Calculated properties

1. monoclinic Na2CaUCl8 (P2/m): r2SCAN+U site moments (U) 1.88 μB
2. monoclinic PdAu2 (C2/m): r²SCAN interband ε2 (0.5 eV) 25, interband ε2 (0.75 eV) 15, interband ε2 (1 eV) 19, interband ε2 (1.25 eV) 22, interband ε2 (1.5 eV) 19, interband ε2 (2 eV) 15
3. trigonal Cs3RbCo2Br8 (P-3m1): r2SCAN+U+rVV10 shifted to the HSE06 gap refractive index at 589 nm (across c) 1.69, refractive index at 589 nm (along c) 1.74
4. monoclinic YCuTeS (P2_1/c): HSE computed band gap 1.1 eV